Computed values

Calculations on a Si dopant on a Zn site in ordered Mg₀.₅Zn₀.₅O [Pmc2₁, No. 26] (alloy with ordered site occupancies, growth conditions best suited to forming the defect, μ_Si − μ_Si(elemental) = -3.1 eV, μ_Zn − μ_Zn(elemental) = 0 eV) with r2SCAN with HSE06 band edges (remark: the host itself is unstable; the chemical potentials are unsure; not checked against measurements) yield a defect formation energy at the valence band maximum (q = +2) of -4.69 eV and a defect formation enthalpy with the Fermi energy at midgap of -0.83 eV. Calculations on a Mn dopant on a Bi site in Aurivillius-phase SrBi₂Ta₂O₉ [Cmc2₁, No. 36] (under the most favourable growth conditions for the dopant, Δμ_Mn = -2.02 eV and Δμ_Bi = -0.01 eV relative to the elemental phases) with r2SCAN with HSE06 band edges (remark: not checked against measurements) yield a defect formation energy at the valence band maximum (q = +4) of -3.46 eV, a defect formation energy at the valence band maximum (q = +3) of -2.64 eV, a defect formation energy at the valence band maximum (q = +2) of -1.43 eV, a defect formation energy at the valence band maximum (q = +1) of -0.55 eV, a defect formation energy at the valence band maximum (q = 0) of 0.95 eV and a defect formation energy at the valence band maximum (q = -1) of 3.77 eV. Calculations on Li at an interstitial site in α-NbO₂ [I4₁/a, No. 88] (optimal growth conditions for doping, Li at -2.06 eV on a chemical-potential scale where the pure element is 0) with r2SCAN with HSE06 band edges (remark: a lower state may be missing; not checked against measurements) yield a defect formation energy at the valence band maximum (q = +1) of 0.16 eV and a defect formation enthalpy with the Fermi energy at midgap of 0.91 eV. Calculations on a La dopant on an Al site in ordered In₀.₂₅Al₀.₇₅P [P4̄3m, No. 215] (alloy with ordered site occupancies, growth conditions best suited to forming the defect, μ_La − μ_La(elemental) = -3.45 eV, μ_Al − μ_Al(elemental) = -1.32 eV) with r2SCAN with HSE06 band edges (remark: not converged with the cell's size; the defect may not keep this charge in a larger cell; not checked against measurements) yield a defect formation energy at the valence band maximum (q = +2) of 2.68 eV, a defect formation energy at the valence band maximum (q = -1) of 5.13 eV and a defect formation energy at the valence band maximum (q = -2) of 8.12 eV. With r2SCAN+rVV10 with HSE06 band edges, we obtain for interstitial Cr in alpha-GeSe [Pnma] (in the growth that favours it most, with chemical potentials relative to the elements of -1.56 eV for Cr) (remark: a lower state may be missing; not checked against measurements) a defect formation energy at the valence band maximum (q = -1) of 3.95 eV. Calculations on a Ni dopant on a Ga site in luzonite-type Ga₀.₇₅Al₀.₂₅As (alloy with ordered site occupancies, growth conditions best suited to forming the defect, μ_Ni − μ_Ni(elemental) = -0.36 eV, μ_Ga − μ_Ga(elemental) = -0.67 eV) with r2SCAN with HSE06 band edges (remark: the defect may not keep this charge in a larger cell; not checked against measurements) yield a defect formation energy at the valence band maximum (q = +2) of 2.43 eV. Calculations on Ce on Al's site in ScAl7N8 [Cm] (an ordered alloy, on the 2a site with 4 N neighbours at a mean 1.91 Å, in the growth that favours it most, with chemical potentials relative to the elements of -0.63 eV for Ce and -0.49 eV for Al) with r2SCAN with HSE06 band edges (remark: the host itself is unstable; the chemical potentials are unsure; not converged with the cell's size; not checked against measurements) yield a defect formation energy at the valence band maximum (q = +1) of -0.69 eV, a defect formation energy at the valence band maximum (q = 0) of 2.15 eV, a defect formation energy at the valence band maximum (q = -1) of 7.06 eV, a defect formation energy at the valence band maximum (q = -2) of 12.68 eV, a defect formation energy at the valence band maximum (q = -3) of 18.61 eV and a defect formation enthalpy with the Fermi energy at midgap of 1.99 eV. Calculations on B at an interstitial site in ordered ZnSe₀.₂₅S₀.₇₅ [P4̄3m, No. 215] (ordered alloy, under the most favorable growth conditions for the defect, Δμ_B = -0.04 eV relative to the elemental phase) with r2SCAN with HSE06 band edges (remark: a lower state may be missing; not checked against measurements) yield a defect formation energy at the valence band maximum (q = +2) of 1.76 eV, a defect formation energy at the valence band maximum (q = +1) of 2.35 eV, a defect formation energy at the valence band maximum (q = 0) of 4.14 eV, a defect formation energy at the valence band maximum (q = -1) of 6.74 eV, a defect formation energy at the valence band maximum (q = -2) of 10.67 eV and a defect formation enthalpy with the Fermi energy at midgap of 3.86 eV. Calculations on Pt at an interstitial site in orthorhombic Sb₂Se₃ (optimal growth conditions for doping, Pt at -0.86 eV on a chemical-potential scale where the pure element is 0) with r2SCAN+rVV10 with HSE06 band edges (remark: a lower state may be missing; not checked against measurements) yield a defect formation energy at the valence band maximum (q = +4) of -0.74 eV, a defect formation energy at the valence band maximum (q = +3) of -0.12 eV, a defect formation energy at the valence band maximum (q = +2) of 0.38 eV, a defect formation energy at the valence band maximum (q = +1) of 1.13 eV, a defect formation energy at the valence band maximum (q = 0) of 1.52 eV and a defect formation energy at the valence band maximum (q = -1) of 2.68 eV. Calculations on Co at an interstitial site in ordered Ga₀.₂₅Al₀.₇₅P [P4̄3m, No. 215] (ordered alloy, under the most favorable growth conditions for the defect, Δμ_Co = -0.33 eV relative to the elemental phase) with r2SCAN with HSE06 band edges (remark: a lower state may be missing; not checked against measurements) yield a defect formation energy at the valence band maximum (q = +2) of 0.73 eV, a defect formation energy at the valence band maximum (q = +1) of 0.66 eV, a defect formation energy at the valence band maximum (q = 0) of 2.35 eV, a defect formation energy at the valence band maximum (q = -1) of 4.36 eV and a defect formation enthalpy with the Fermi energy at midgap of 1.81 eV. Calculations on a Re dopant on an Y site in YAl₃N₄ [Cm, No. 8] (ordered alloy, elemental reference states for all atomic chemical potentials) with HSE06 (remark: a hybrid suits this metal reservoir poorly; not checked against measurements) yield a defect formation energy at the valence band maximum (q = 0) of 4.53 eV and a defect formation energy at the valence band maximum (q = -2) of 11.46 eV. Calculations on Li at an interstitial site in ordered AlSb₀.₁₂₅As₀.₈₇₅ [F4̄3m, No. 216] (ordered alloy, under the most favorable growth conditions for the defect, Δμ_Li = -0.84 eV relative to the elemental phase) with r2SCAN with HSE06 band edges (remark: a lower state may be missing; not checked against measurements) yield a defect formation energy at the valence band maximum (q = +1) of -0.56 eV and a defect formation enthalpy with the Fermi energy at midgap of 0.27 eV. Calculations on a Sc dopant on a Ti site in rutile (TiO₂) (under the most favourable growth conditions for the dopant, Δμ_Sc = -8.05 eV and Δμ_Ti = -7.76 eV relative to the elemental phases) with r2SCAN with HSE06 band edges (remark: not checked against measurements) yield a defect formation energy at the valence band maximum (q = +1) of 1.81 eV. Calculations on a Co dopant on an In site in ordered In₀.₅Al₀.₅P [P4̄m2, No. 115] (under the most favourable growth conditions for the dopant, Δμ_Co = -0.38 eV and Δμ_In = -0.1 eV relative to the elemental phases) with r2SCAN with HSE06 band edges (remark: not checked against measurements) yield a defect formation energy at the valence band maximum (q = +1) of 1.80 eV, a defect formation energy at the valence band maximum (q = 0) of 1.94 eV, a defect formation energy at the valence band maximum (q = -1) of 2.54 eV, a defect formation energy at the valence band maximum (q = -2) of 4.74 eV and a defect formation enthalpy with the Fermi energy at midgap of 1.41 eV. Calculations on a Rh dopant on a Mg site in tetragonal MgF₂ (under the most favourable growth conditions for the dopant, Δμ_Rh = 0 eV and Δμ_Mg = -6.68 eV relative to the elemental phases) with r2SCAN with HSE06 band edges (remark: not checked against measurements) yield a defect formation energy at the valence band maximum (q = +1) of -3.57 eV, a defect formation energy at the valence band maximum (q = 0) of 1.12 eV, a defect formation energy at the valence band maximum (q = -1) of 7.78 eV, a defect formation energy at the valence band maximum (q = -2) of 17.87 eV and a defect formation enthalpy with the Fermi energy at midgap of 1.12 eV. Calculations on a Ta dopant on a Dy site in cubic Dy₂O₃ (at the 24d position, 6 × O at ⟨d⟩ = 2.28 Å, dopant-favourable limit of the growth conditions (Δμ_Ta = 0 eV, Δμ_Dy = -2.35 eV, zero = pure element)) with r2SCAN with HSE06 band edges (remark: the guest's 4f shell is frozen; not checked against measurements) yield a defect formation energy at the valence band maximum (q = +1) of -2.40 eV, a defect formation energy at the valence band maximum (q = 0) of 2.23 eV and a defect formation enthalpy with the Fermi energy at midgap of -1.55 eV. With r2SCAN with HSE06 band edges, we obtain for Ru at an interstitial site in Al₇BN₈ [Cm, No. 8] (ordered alloy, under the most favorable growth conditions for the defect, Δμ_Ru = 0 eV relative to the elemental phase) (remark: a lower state may be missing; the defect may not keep this charge in a larger cell; an unsure finite-size correction; not checked against measurements) a defect formation energy at the valence band maximum (q = +5) of -0.64 eV. With r2SCAN with HSE06 band edges, we obtain for a C dopant on an O site in bixbyite In₂O₃ [Ia3̄, No. 206] (under the most favourable growth conditions for the dopant, Δμ_C = 0 eV and Δμ_O = -3.07 eV relative to the elemental phases) (remark: an unsure finite-size correction; not checked against measurements) a defect formation energy at the valence band maximum (q = +5) of -5.63 eV. Calculations on interstitial Pt in cubic La2O3 [Ia-3] (in the growth that favours it most, with chemical potentials relative to the elements of 0 eV for Pt) with r2SCAN with HSE06 band edges (remark: a lower state may be missing; the defect may not keep this charge in a larger cell; an unsure finite-size correction; not checked against measurements) yield a defect formation energy at the valence band maximum (q = +5) of -3.86 eV. Calculations on Er on Li's site in ferroelectric LiNbO3 [R3c] (in the growth that favours it most, with chemical potentials relative to the elements of -4.85 eV for Er and -1.75 eV for Li) with r2SCAN with HSE06 band edges (remark: the guest's 4f shell is frozen; not checked against measurements) yield a defect formation energy at the valence band maximum (q = +2) of -6.64 eV and a defect formation enthalpy with the Fermi energy at midgap of -1.61 eV. With r2SCAN with HSE06 band edges, we obtain for a Ni dopant on an Al site in ordered Ga₀.₇₅Al₀.₂₅P [P4̄3m, No. 215] (alloy with ordered site occupancies, growth conditions best suited to forming the defect, μ_Ni − μ_Ni(elemental) = -0.66 eV, μ_Al − μ_Al(elemental) = -1.19 eV) (remark: not converged with the cell's size; not checked against measurements) a defect formation energy at the valence band maximum (q = +1) of 1.77 eV. With r2SCAN with HSE06 band edges, we obtain for K on Zr's site in monoclinic ZrO2 [P21/c] (in the growth that favours it most, with chemical potentials relative to the elements of -2.17 eV for K and -9.04 eV for Zr) (remark: not checked against measurements) a defect formation energy at the valence band maximum (q = +1) of 4.58 eV. Calculations on a Pd dopant on a Mg site in ordered Mg₀.₇₅Cd₀.₂₅Te [P4̄3m, No. 215] (alloy with ordered site occupancies, growth conditions best suited to forming the defect, μ_Pd − μ_Pd(elemental) = -0.45 eV, μ_Mg − μ_Mg(elemental) = -1.76 eV) with r2SCAN+rVV10 with HSE06 band edges (remark: not checked against measurements) yield a defect formation energy at the valence band maximum (q = +2) of 1.34 eV, a defect formation energy at the valence band maximum (q = +1) of 1.23 eV, a defect formation energy at the valence band maximum (q = 0) of 1.83 eV, a defect formation energy at the valence band maximum (q = -1) of 3.26 eV, a defect formation energy at the valence band maximum (q = -2) of 5.65 eV and a defect formation enthalpy with the Fermi energy at midgap of 1.83 eV. With r2SCAN with HSE06 band edges, we obtain for Nb on Mg's site in MgZn3Se4 [P-43m] (an ordered alloy, in the growth that favours it most, with chemical potentials relative to the elements of -0.35 eV for Nb and -1.41 eV for Mg) (remark: not checked against measurements) a defect formation energy at the valence band maximum (q = +2) of -0.59 eV, a defect formation energy at the valence band maximum (q = +1) of 0.13 eV, a defect formation energy at the valence band maximum (q = 0) of 2.60 eV, a defect formation energy at the valence band maximum (q = -1) of 5.79 eV and a defect formation enthalpy with the Fermi energy at midgap of 1.45 eV.